Simulation summary

compound	system	functional	remark	result
amorphous SiO₂ capped with amorphous HfO₂	O atom (bonded to 1 H at 0.98 Å and 2 Si at 1.77 to 1.78 Å; bonded to the added H; 5.8 Å into the amorphous SiO2 from the interface) at interstitial H (charge +1; 5.7 Å into the amorphous SiO2 from the interface) in a stack	HSE06 ΔSCF	atoms' shifts narrowly missed their lab check; one small model of the interface; includes this model's interface dipole	core-level O 1s binding-energy shift (relative to the mean line inside the amorphous HfO2 without the defect) 5.38 eV
InP:Se (F-43m, N_Se = 7.3×10²⁰ cm⁻³, 3.7% of P sites)	periodically arranged neutral dopants, cell fixed to the undoped r2SCAN+rVV10 one	r²SCAN	not checked against measurements	change from spin-orbit coupling in the Fermi level's depth in the band (undoped host with as many electrons in rigid bands) -0.002 eV
O-terminated TiN(111) (1 ML of O on the sites of the next N layer, with H on one third of the O atoms)	surface Ti atom (bonded to 3 O, and to O of the adsorbate; 0.6 Å above the adsorbate-free surface's top heavy atom) beside intact adsorbed OH, coverage 1.08 × 10¹⁴ cm⁻²	RPBE ΔSCF on r2SCAN+rVV10 geometries	its lab check passed, but had no case like this; an idealized termination; at best metastable, as a reacted form is lower; a bond of the surface opens	core-level Ti 2p3/2 binding-energy shift (relative to the substrate's own line) 1.15 eV
low-density amorphous InGaZnO₄ (5.24 g/cm³)	Ga atom (bonded to 4 O; 3.71 Å from the defect) at interstitial H (charge -1; as H on metal; nearest metals In at 1.7 Å, Ga at 2.7 Å, Zn at 3.0 Å, Zn at 3.3 Å and Ga at 3.5 Å)	HSE06 on r2SCAN geometries	such values missed their lab check; a learned potential made the glass; usually not the lowest form at this charge	quadrupole coupling C_Q of ⁷¹Ga -13.3 MHz
β-MoSi₂	F at an interstitial site (Fᵢ), atoms exchanged with reservoirs of the pure elements	r2SCAN with HSE06 band edges	an unsure finite-size correction; a lower state may be missing; not checked against measurements	formation energy with Fermi level in mid gap 2.21 eV; most stable charge with Fermi level in mid gap -1 e
(-111)-oriented monoclinic HfO₂ after surface hydroxylation (2.3 × 10¹⁴ terminal and 2.3 × 10¹⁴ bridging OH groups/cm²)	C atom (bonded to 2 C and S) of intact adsorbed PhSH, coverage 0.76 × 10¹⁴ cm⁻²	r2SCAN ΔSCF on r2SCAN+rVV10 geometries	not checked against measurements	core-level C 1s binding-energy shift (relative to C bonded to 2 C and S in gaseous PhSH) -0.76 eV; initial-state part of the C 1s shift (relative to C bonded to 2 C and S in gaseous PhSH) 0.37 eV; final-state (screening) part of the C 1s shift (relative to C bonded to 2 C and S in gaseous PhSH) -1.13 eV
bare Ru(0001)	reaction HfCp(OMe)3 → Hf(C5H5)(OMe)2* + OMe* (HfCp(OMe)3 = (cyclopentadienyl)trimethoxohafnium), 1.01 nm² cell	rev-vdW-DF2//r2SCAN+rVV10	r2SCAN+rVV10 missed its lab check on barriers	activation barrier (from the adsorbed state) 0.52 eV; transition-state energy (relative to the separated reactants) -1.85 eV
amorphous InGaZnO_x (In/Ga/Zn molar ratio 1/1/2)	Zn atom (neighbours O at 1.91, 1.97, 1.99 and 2.04 Å; nearest metal Zn at 3.06 Å; 2.42 Å from the defect) at interstitial H (charge +1; as a hydroxyl; nearest metals Ga at 2.3 Å, Zn at 2.4 Å, Ga at 2.7 Å, Zn at 2.9 Å and Ga at 3.6 Å)	r²SCAN	such values missed their lab check; a learned potential made the glass	quadrupole coupling C_Q of ⁶⁷Zn -14.7 MHz; field-gradient asymmetry η 0.74
gas-phase reaction SiFCl3 → SiCl3 + F	-	r2SCAN-D4//PBE0-D3(BJ)	-	bond dissociation enthalpy at 298 K 624.3 kJ/mol
OH-terminated amorphous SiO₂ (4.1 OH nm⁻²)	O atom (in a molecule with no bond to the surface; bonded to H and C; donating an H bond to O) of intact adsorbed acetic acid, coverage 0.69 × 10¹⁴ cm⁻²	PBEsol ΔSCF on r2SCAN+rVV10 geometries	its lab check passed, but had no case like this; one small patch, and a learned potential made the glass; the surface is metastable, as it has a lower form	core-level O 1s binding energy (from the vacuum level of the adsorbate-free surface, calibrated to one measured line) 539.62 eV; core-level O 1s binding-energy shift (relative to the substrate's own line) 1.46 eV
bare (111)-oriented copper surface	C atom (bonded to 3 H, and to 3 Cu of the surface) of intact adsorbed CH3, coverage 1.14 × 10¹⁴ cm⁻²	PBEsol ΔSCF on r2SCAN+rVV10 geometries	-	core-level C 1s binding energy (from the Fermi level, calibrated to one measured line) 283.75 eV
the third transition state in the aqueous cleavage of the Si-O bond of Si(OH)2F-OSi(OH)3 (a cluster model of SiO2) by acetic acid	3 further explicit waters, etchant at 1 mol/L, associative path; at this point: Si-O breaks	ωB97M-V/SMD//B3LYP-D4	-	Si-O Wiberg bond order (bond to the leaving group) 0.19; intrinsic atomic orbital charge on the central Si 1.98 e; intrinsic atomic orbital charge on the leaving O -0.89 e
interstitial O solute at the (011) twin interface in NiSi with the MnP structure	3.01 solute atoms/nm²	LAK + Landauer transport	the same calculation in r2SCAN missed its lab check on pure metals' clean boundaries; may not be converged	specific resistance added to the clean boundary's -0.020 fΩ m²; specific resistance 1.87 fΩ m²; mean electron reflection probability 51.1 %; Landauer conductance per area 0.2738 ×10¹⁵ S/m²
Si(100)-(2×1) with coadsorbed OH and H (one pair per dimer, all OH along one edge of the dimer row)	band of the bend of SiH bonded to three Si (4 modes per cell) at the reacting site after the step O-H* + MoO2Cl2 → O-MoO2Cl* + HCl, 1.2 nm² supercell	rev-vdW-DF2	not checked against measurements; the product may have lower forms	infrared intensity (per cell, field normal to the surface) 0.4 km/mol
BH2N(CH3)2 adsorbed on Mo(111)	-	rev-vdW-DF2	-	shortest bond from adsorbate B to surface Mo 2.46 Å; shortest bond from adsorbate H to surface Mo 1.92 Å; shortest bond from adsorbate N to surface Mo 2.24 Å; B-H bond length within the adsorbate 1.32 Å; B-N bond length within the adsorbate 1.58 Å; N-C bond length within the adsorbate 1.48 Å
wurtzite AlN	stress-free	DFT-LDA	the same calculation in HSE06 missed its lab check	calculated band gap 4.42 eV
amorphous InGaZnO_x (In/Ga/Zn molar ratio 3/1/2)	O atom (bonded to 1 In and 2 Ga; 3.15 Å from the defect) at an O vacancy (charge +2; the missing O was bonded to 2 In, 1 Ga and 1 Zn; nearest metals In at 2.1 Å, In at 2.3 Å, Ga at 2.4 Å, Zn at 2.9 Å and Ga at 3.3 Å)	HSE06 on r2SCAN geometries	such values missed their lab check; a learned potential made the glass; includes a lasting rearrangement of the glass	quadrupole coupling C_Q of ¹⁷O 4.78 MHz
amorphous In-Ga mixed oxide with a molar In-to-Ga ratio of 3:1	In atom (bonded to 6 O at 2.15 to 2.31 Å), pristine, quenched model 4	HSE06 on r2SCAN geometries	such values missed their lab check, which had only other elements; a learned potential made the glass	quadrupole coupling C_Q of ¹¹⁵In 134 MHz
Cl at an interstitial site in amorphous In-Ga-Zn oxide (In:Ga:Zn = 2:3:1 at. ratio)	site where it sits as a chloride ion in charge state -1, Cl bonded to two In atoms at 2.56 and 2.74 Å, E_F at the CBM, relative to ½Cl₂	HISS	a learned potential made the glass; not checked against measurements; one site in one model; includes a lasting rearrangement of the glass	formation energy (charge -1) -0.99 eV
amorphous Ga-Zn mixed oxide with a molar Ga-to-Zn ratio of 1:2	O atom (bonded to 1 Ga and 3 Zn; 3.80 Å from the defect) (the higher in shift of 2 such) at interstitial H (charge +1; as a hydroxyl; nearest metals Ga at 2.4 Å, Zn at 2.5 Å, Zn at 2.5 Å, Zn at 2.6 Å and Zn at 2.8 Å)	r²SCAN	not checked against measurements; a learned potential made the glass; includes a lasting rearrangement of the glass; without the cell's charged background, about 0.2 eV higher per unit of positive charge; with the core hole its sign may differ	initial-state O 1s binding-energy shift (relative to its element's mean in the defect-free film) 0.66 eV; initial-state O 1s binding-energy shift (relative to the same atom without the defect) 0.18 eV
otherwise H-covered Ge(001)-2×1 at ε∥ = −3.0%	reaction Cl* + H* → HCl(g) (recombinative desorption) with one atom from each of two neighbouring top atoms that aren't dimerised (GeH-Cl and GeH-H), surface cell area 2.41 nm²	transition-state theory on r2SCAN+rVV10	this method missed its lab check on barriers; a lower path may exist	log10 of the rate constant of crossing the barrier in s⁻¹ (300 °C) -2.7; log10 of the rate constant of crossing the barrier in s⁻¹ (400 °C) -0.3; log10 of the rate constant of crossing the barrier in s⁻¹ (500 °C) 1.5
oxidation of the Si-Si bond in the silicon cluster model Si(SiH₃)₂(OH)-SiH₃ by H₂O₂ in aqueous solution	1 further explicit water, etchant at 1 mol/L, multistep oxidation	r2SCAN-D4/SMD//B3LYP-D4	this method missed its lab check; the change with temperature is unreliable	log10 of the Eyring rate per bond in s⁻¹ (80 °C, 1 mol/L of etchant) -3.7
Ag6 adsorbed on clean wurtzite ZnO(10-10)	most favorable adsorption geometry found, cluster unreacted with the surface	GGA-PBEsol	the same calculation in r2SCAN+rVV10 missed its lab check	binding energy per atom against isolated adatoms (positive if bound) 0.99 eV; energy to detach one atom as an isolated adatom 1.00 eV; energy per atom relative to the bulk metal 0.91 eV; binding energy per atom against free atoms (positive if bound) 2.18 eV; energy to split into adsorbed clusters of 4 and 2 atoms 0.60 eV; energy to split into adsorbed clusters of 3 and 3 atoms 1.07 eV
an In vacancy with added 2 H near the interface of amorphous HfO2 on amorphous In3GaZn2O8	3.2 Å into the amorphous In3GaZn2O8 from interface 1	HSE	one site in one model; includes a wider rearrangement of the stack; a broken-symmetry spin state; not checked against measurements	binding energy (positive if bound) relative to 2 free H atoms (charge +2 before and after) 8.74 eV; binding energy (positive if bound) relative to 2 free H atoms (Fermi level at the VBM of amorphous In3GaZn2O8) 9.08 eV
the gas-phase ion-pair formation e⁻ + NbF4(NCO) → NbF3(NCO)⁺ + F⁻ + e⁻	-	r2SCAN-D4//ωB97X-D3(BJ)	not checked against measurements	thermochemical threshold energy at 0 K 9.65 eV
formation of the CoClBr⁺/Br⁻ ion pair in electron collisions with free CoClBr₂ molecules	-	B2GP-PLYP-D3(BJ)//ωB97X-D3(BJ)	not checked against measurements	thermochemical threshold energy at 0 K 8.70 eV
gaseous Rh(OH)	name: hydroxorhodium	ωB97M-V//ωB97X-D3(BJ)	not checked against measurements; a ground state's spin is unsure; spin-contaminated; not a one-electron transition, so may not be a spectrum's first strong band	anion vertical detachment energy 0.99 eV
a shorted capacitor of tetragonal (P4mm) BaTiO3 (001) between RuO2-ended SrRuO3(001) electrodes	17 cation planes thick, ending in BaO, cubic perovskite SrRuO3 strained to fit the film, abrupt single-domain model, with Ca in place of all the outermost cations at its top interface, polarized toward the top interface, at the interface that the polarization points away from	r2SCAN+rVV10	not checked against measurements	areal density of contacts from the film's O to the electrode's Ru 6.4 per nm²; shortest length of contacts from the film's O to the electrode's Ru 1.97 Å; mean length of contacts from the film's O to the electrode's Ru 1.97 Å; areal density of contacts from the film's Ba to the electrode's O 25.4 per nm²; shortest length of contacts from the film's Ba to the electrode's O 2.89 Å; mean length of contacts from the film's Ba to the electrode's O 2.89 Å
the reaction CH3O* → HCHO* + H* on Al-terminated θ-CuAl2(001)	-	harmonic transition-state theory on rev-vdW-DF2	this method missed its lab check on barriers	log10 of the forward rate constant in s⁻¹ (200 °C) -3.4; log10 of the forward rate constant in s⁻¹ (300 °C) -0.8; log10 of the forward rate constant in s⁻¹ (400 °C) 1.0; log10 of the backward rate constant in s⁻¹ (300 °C, per site at unit coverages) 0.7
corundum (Al₂O₃)	Mg on the Al site (Mg_Al), charge +1, spin 1, about C1 symmetry, nucleus: O with 4 Al at 1.87 to 2.02 Å, 2.48 Å from the atom with the most spin	r2SCAN on HSE06 geometries	in a test radical the isotropic part was over 25% off the all-electron value	isotropic ¹⁷O hyperfine coupling a -12.3 MHz; axial ¹⁷O hyperfine coupling b (A∥ = a + 2b) -13.8 MHz
β-Si₃N₄	Si self-interstitial (Siᵢ), charge -2, Cs symmetry, atom: the defect's Si, with 2 N and 4 Si as neighbours	r²SCAN	-	on-site force constant (stiffest axis, with all other atoms held) 18.5 eV/Å²; on-site force constant (middle axis, with all other atoms held) 9.11 eV/Å²; on-site force constant (softest axis, with all other atoms held) 7.20 eV/Å²
a shorted capacitor of tetragonal (P4mm) BaTiO3 (001) between TiC(001) electrodes	16 cation planes thick, ending in TiO2 below and BaO above, rock-salt TiC strained to fit the film, abrupt single-domain model	RPBE on r2SCAN+rVV10 geometries	not checked against measurements; the electrode is strained by up to 8.2%; a band edge may be pinned at the Fermi level; sensitive to the k-mesh; carriers spilled into the film in r2SCAN+rVV10, so barriers and fields reflect a pinned band edge, not the interface; such voltages were far off in lab checks, mostly with the wrong sign	built-in voltage (top electron barrier minus bottom, at zero displacement field) -0.23 V